The reaction Rh* + HCOOH(g) → Rh(HCOO)* + 0.5 H2(g) at the added Rh atom (originally bonded to 3 Rh) on Rh(111) with an adatom (1.55 nm² cell) was studied in RPBE//r2SCAN+rVV10 (remark: not checked against measurements; its electronic state is in doubt; r2SCAN+rVV10's magnetism here may be an artefact), where its reaction energy of ligand uptake equals -0.55 eV.
Pca2₁ Hf0.5Zr0.5O2 with 6.25% Ba on cation sites, compensated by vacancies on 3.12% of O sites (cell and ions relaxed to zero stress, single Hf15Zr15Ba2O62 SQS cell) was studied in r2SCAN+rVV10, where its volume per cation equals 34.15 Å3 and its avg. polar displacement of anions vs. ideal fluorite lattice sites equals 0.295 Å.
F-decorated O vacancy near the interface of amorphous Al2O3 on amorphous InGaZnO4 (2.0 Å deep in a-Al2O3, measured from interface 2) was studied in HISS (remark: one site in one model; a lower structure may be missing; not checked against measurements), where its energy required to remove the F atom to a free atom, with the Fermi level at the VBM of amorphous InGaZnO4 equals 2.21 eV, its detachment energy of fluorine as a free atom when the Fermi level lies at midgap of amorphous InGaZnO4 equals 3.98 eV and its F binding energy with EF at the conduction band edge of a-InGaZnO4 (free-atom reference, positive = bound) equals 5.76 eV.
Within transition-state theory with Eckart tunneling on PBE0-D3(BJ)//ωB97X-D3(BJ), the gas-phase conversion of Al(CH3)2Cl to Al(SiCl3)(CH3)Cl via silylation by SiHCl3 with release of CH4 (remark: not checked against measurements) is found to have a log10 of the bimolecular rate constant in cm³/(molecule·s) at 100 °C (high-pressure limit) of -29.9, a log10 of the bimolecular rate constant in cm³/(molecule·s) at 200 °C (high-pressure limit) of -26.8, a log10 of the bimolecular rate constant in cm³/(molecule·s) at 300 °C (high-pressure limit) of -24.7 and a log10 of the bimolecular rate constant in cm³/(molecule·s) at 400 °C (high-pressure limit) of -23.2.
A defect pair of O in an interstitial position and O in an interstitial position (O_i–O_i) in 4H-SiC (4H, q = -2) was studied in r2SCAN, where its Bader charge on a single Si atom at 1.3 Å from the defect centre equals 2.89 e, its Bader charge on a single C atom at 1.6 Å from the defect centre equals -1.53 e, its Bader charge on a single Si atom at 2.1 Å from the defect centre equals 2.82 e, its average Bader charge of 2 C atoms 2.4 Å from the defect center equals -2.74 e, its average Bader charge of 2 Si atoms 2.7 Å from the defect center equals 2.78 e and its average Bader charge of 2 Si atoms 2.8 Å from the defect center equals 2.75 e.
Within PBEsol + dilute-defect thermodynamics, Mo5Si3 [I4/mcm] (0.2 at.% Mo-rich) (remark: the same calculation in r2SCAN missed its lab check on diffusion in compounds; a lower path may exist) is found to have a Q_eff for basal-plane diffusion via Mo vacancies at 300 °C, E_f + Em of 6.23 eV, a Q_eff for basal-plane diffusion via Si vacancies at 300 °C, E_f + Em of 6.58 eV, a Q_eff ⊥ c (300 °C, Mo antisite-vacancy pair, formation + migration) of 4.89 eV, a Q_eff ⊥ c (300 °C, Si antisite-vacancy pair, formation + migration) of 8.57 eV and a total effective activation energy for diffusion perpendicular to the c axis by vacancy pairs (divacancies) at 300 °C, formation plus migration of 5.32 eV.
rutile TiO2 with 2 Ti replaced by Ga and 1 oxygen vacancy in a supercell of 8 formula units ((101) epilayer commensurately strained on MoO2, most stable atomic arrangement identified, sp. gr. P1, crystallographic axes of ideal rutile) was studied in PBEsol on r2SCAN+rVV10 geometries (remark: not checked against measurements; for one orientation of the dopants), where its mean Born effective charge Z*aa of O equals -2.39 e, its mean Born charge of oxygen in the b direction equals -2.66 e and its average Born effective charge of O along the c axis equals -3.10 e.
Within r2SCAN+rVV10, individual Sn atom on substrate-free graphene with an isolated C monovacancy (at its adsorption site) (remark: this method missed its lab check) is found to have a vertical distance from the sheet midplane of 1.68 Å.
fcc YH2 was studied in r2SCAN + Boltzmann transport with electron-phonon scattering (remark: this method missed its lab check on Hall coefficients for a constant mean free path), where its ordinary low-field Hall coefficient RH at 295 K (negative for electrons) equals 0.132 ×10⁻¹⁰ m³/C and its lattice-scattering-limited Hall mobility at 295 K equals 0.83 cm2/V·s.
the BClI + I⁺ + 2e⁻ channel in the electron ionization of gas-phase BClI2 was studied in r2SCAN-D4//ωB97X-D3(BJ) (remark: not checked against measurements), where its thermochemical threshold Eth(0 K) equals 13.62 eV.
Within r2SCAN, Sb on In's site in ZnInGaO4 [R3m] (ordered model, charge +2) is found to have an on-site IFC of Sb (softest axis) of 25.7 eV/Å², an on-site force constant of Sb along the intermediate principal axis of 36.6 eV/Å² and a Sb self-force constant along the stiffest principal axis of 36.6 eV/Å².
The reaction PhSH → SPh* + H* (by S-H scission; PhSH = benzenethiol) on bare W(110) surface (supercell area 1.13 nm², p_gas = 10 Pa) was studied in transition-state theory on optB88-vdW//r2SCAN+rVV10 (remark: r2SCAN+rVV10 missed its lab check on sticking probabilities; an upper limit; no saddle was found), where its base-10 logarithm of the reactive sticking coefficient, 250 °C equals 0.0.
Within CCSD(T)//PBE0-D3(BJ), the gas-phase reaction TaCl4(NHiPr) → TaHCl4 + HN=CMe2 (remark: not checked against measurements) is found to have a reaction enthalpy at 298 K of 200.5 kJ mol⁻¹.
the bcc W(110) / 7 atomic planes of N-terminated rock-salt TiN(111) / hcp Ru(0001) junction (films in order from the bottom, supercell of 10/9/12 surface cells, strained ≤ 3.1% to match, close-packed rows of each film at 0° then 29° to those of the film below) was studied in PBEsol + Landauer transport (remark: the same calculation in r2SCAN missed its lab check on sharp joins of pure metals; an idealized interface), where its ASR (area-specific resistance) equals 2.42 fΩ m², its mean probability of electron backscattering into the lower W for incidence from that side equals 64.9 %, its average reflection probability R for electrons incident from the upper Ru side equals 82.1 % and its conductance per area from the Landauer formula equals 0.3037 ×10¹⁵ S/m².
Within PBE0-D3(BJ)/SMD//B3LYP-D4, OH⁻ attack on a GeH2(SiH3)-SiH3 cluster representing SiGe with Ge–Si bond rupture in aqueous medium (with 3 extra water molecules treated explicitly, 1 mol L⁻¹ etchant, direct pathway involving no adduct) (remark: this method missed its lab check; ωB97M-V's barriers for Ge and SiGe are far above those from measured etch rates) is found to have a free energy of activation ΔG_act (25 °C, max. rise from reactants or any prior minimum) of 125.1 kJ mol⁻¹ and a common logarithm of the transition-state theory (TST) rate per bond per second in 1 molar etchant at 25 °C of -9.1.
gaseous InBr3(CO)⁻ (doublet, in loosely held pieces, anion of: tribromo(carbonyl)indium) was studied in ωB97X-D3(BJ), where its zero-point energy EZP equals 0.209 eV, its harmonic wavenumber of the lowest-frequency vibration equals 17 cm-1 and its highest harmonic vibrational frequency equals 2225 cm-1.
Within ωB97X-D3(BJ), gaseous AsCl2(NEt2)⁻ (doublet, anion of: dichloro(diethylamino)arsine) is found to have a zero-point energy EZP of 3.849 eV.
the aqueous oxidation of the Ge-Ge bond of GeH2F-GeH3 (a cluster model of germanium) by H2O2 (3 further explicit waters, etchant at 1 mol/L, multistep oxidation) was studied in PBE0-D3(BJ)/SMD//B3LYP-D4 (remark: this method missed its lab check; in ωB97M-V/SMD it lies below a neighboring minimum, so is no barrier from that side), where its first transition-state Gibbs energy referenced to infinitely separated reactants (germanium–oxygen bond formation and 2 hydrogen transfers, 25 °C) equals 63.5 kJ mol⁻¹.
gaseous TaO(OMe)2 (name: dimethoxooxotantalum) was studied in r2SCAN-D4//ωB97X-D3(BJ) (remark: not checked against measurements), where its vertical ionization energy equals 7.75 eV, its adiabatic ionization potential equals 7.18 eV, its EA_vert equals 0.73 eV, its EA_ad equals 0.85 eV and its first VDE of the corresponding monoanion equals 0.95 eV.
Within ωB97M-V//ωB97X-D3(BJ), the WO + Cl⁺ + 2e⁻ channel in the electron ionization of gas-phase WOCl (remark: not checked against measurements; a ground state's spin is unsure) is found to have a thermochemical threshold Eth(0 K) of 17.41 eV.
Within transition-state theory on optB88-vdW//r2SCAN+rVV10, Mo(CO)6 adsorbed on a full inhibitor layer of methanethiol (bound by MeSH + OH* → CH3S* + H2O; 4.5 per nm²), less one molecule per cell, on OH-terminated amorphous Al2O3 (7.2 OH nm⁻²) (supercell area 1.11 nm², p_gas = 10 Pa) (remark: not checked against measurements; one patch of a glass that a learned potential made; the slab has a lower form; with estimated vibrations) is found to have a log10 of the equilibrium fractional coverage of the molecular (non-dissociated) precursor state at 250 °C, ignoring its reactions of -5.3.
Antisite N on the Al sublattice (N_Al) in w-AlN (charge -2, spin 1, about Cs symmetry, nucleus: Al with 4 N at 1.86 to 1.93 Å, 2.41 Å from the atom with the most spin, mean of 2 alike) was studied in DD-PBE0 on HSE06 geometries, where its quadrupole coupling constant CQ(²⁷Al) equals 8.57 MHz and its spin-up minus spin-down electron count in the atom's Voronoi cell equals 0.031 electrons.
Within DD-PBE0, F interstitial in 4:1:1 (In:Ga:Zn) amorphous In-Ga-Zn oxide (fluoride site at q = -1, F–In bond lengths 2.20 and 2.26 Å, Fermi level at the CBM, referenced to ½F2) (remark: a learned potential made the glass; not checked against measurements; one site in one model; includes a lasting rearrangement of the glass) is found to have a formation energy at charge -1 of -3.21 eV.
the As + Au system (two neutral atoms in free space) (unrestricted formalism, lowest electronic state obtained) was studied in scalar-relativistic r2SCAN, where its Nα − Nβ at R = 0.8 Å equals 0.00, its Nα − Nβ at R = 0.9 Å equals 0.00, its Nα − Nβ at R = 1 Å equals 2, its Nα − Nβ at R = 1.1 Å equals 2, its Nα − Nβ at R = 1.2 Å equals 2 and its Nα − Nβ at R = 1.3 Å equals 2.
One N2 molecule in amorphous HfSiO4 (at one cell's bottleneck, in a ring of 4 Hf, 2 Si and 6 O atoms, centred 1.96 Å from the nearest atom of the undisturbed glass, closest contact N to O 2.51 Å) was studied in PBE0-D3(BJ) on r2SCAN+rVV10 geometries (remark: not checked against measurements; a learned potential made the glass), where its permeation activation energy EP (maximum along the most favorable pathway through the glass, measured from the free gas) equals 1.32 eV and its diffusion activation energy ED (maximum along the most favourable pathway through the glass, measured from the most stable site) equals 1.69 eV.
Within r2SCAN, vacancy-mediated migration of Co in NbC [Fm-3m] (substituting for C, as a complex with a vacant C site) (remark: this method missed its lab check) is found to have an activation energy of diffusion at a fixed vacancy concentration of 2.34 eV.
dissociative electron attachment to gas-phase ZnCl2(AsH3) yielding Cl⁻ and ZnCl(AsH3) was studied in ωB97M-V//ωB97X-D3(BJ) (remark: not checked against measurements), where its thermochemical threshold Eth(0 K) equals 0.93 eV.
P trapped at a vacancy of Al in Al3Sc [Pm-3m] (P adjacent to 4 Sc and 8 Al) was studied in PBEsol on rescaled r2SCAN geometries (remark: not checked against measurements), where its ZPE-uncorrected E_bind(P_i–vacancy) with attraction taken as positive equals 3.32 eV and its P–vacancy binding energy (relative to interstitial P, positive for attraction, with r2SCAN ZPE correction) equals 3.35 eV.
wurtzite GaN doped with 4.17% Gd on the cation sites (no applied stress, one SQS realization with cell contents Ga46Gd2N48, uniformly poled (one domain)) was studied in LDA (remark: not checked against measurements), where its elastic constant C11 equals 342 GPa, its elastic constant C12 equals 137 GPa, its elastic constant C13 equals 107 GPa, its elastic constant C33 equals 372 GPa and its elastic constant C44 equals 89 GPa.
Within PBE0-D3(BJ)//ωB97X-D3(BJ), dissociative electron attachment to gas-phase SbOF yielding O⁻ and SbF (remark: not checked against measurements) is found to have a thermochemical threshold Eth(0 K) of 3.13 eV.
the process LaBr(g) + e⁻ → La⁺(g) + Br(g) + 2e⁻ was studied in B2GP-PLYP-D3(BJ)//ωB97X-D3(BJ) (remark: not checked against measurements; includes a large, rough spin-orbit shift; a ground state's spin is unsure; an atom's spin-orbit lowering may be too small), where its thermochemical threshold Eth(0 K) equals 10.19 eV.
Within r2SCAN+rVV10, polar orthorhombic (Pca21) HfO2 with Al on 12.5% of the cation sites, Ti on 6.25% of the cation sites and compensating vacancies on 3.12% of the O sites (stress-free, one quasi-random Hf26Al4Ti2O62 cell) (remark: not checked against measurements; the polar phase is strongly distorted; uncertain, as one strain is very soft) is found to have a Hill average of the bulk modulus, KH of 174 GPa and a VRH shear modulus of 77 GPa.